Calculated properties

When Mg₄SSeTe₂ (P4̄m2, #115) is calculated with DFT-PBEsol, the C33 is 49.69 GPa, the C44 is 18.87 GPa, the Poisson's ratio (Voigt–Reuss–Hill average) is 0.359, the polycrystalline longitudinal elastic wave velocity v_l is 4.269 km/s, the v_t (polycrystal) is 2.002 km/s and the Debye temperature Θ_D from the average sound velocity is 219.7 K.

When Sr₄As₂ClBr (Cmmm, #65) (P2/m order with 62% unlike pairs) is calculated with OFR2, the theoretical energy gap is 0.17 eV.

We ran evGW0@PBEsol on La₂In₂O₄I₃Br (I4mm, #107) and found that its theoretical minimum direct band gap is 1.736 eV.

When Sr₂OTe (P4/nmm, #129) (at 6 GPa) is calculated with MS2, the absorption edge at α = 10 μm⁻¹ is 3.252 eV, the reflectivity R(λ = 589 nm) is 18.34 %, the 589 nm refractive index is 2.498, the imaginary part of the refractive index at 589 nm is 0.004, the 193 nm refractive index is 2.075 and the imaginary part of the refractive index at 193 nm is 1.759.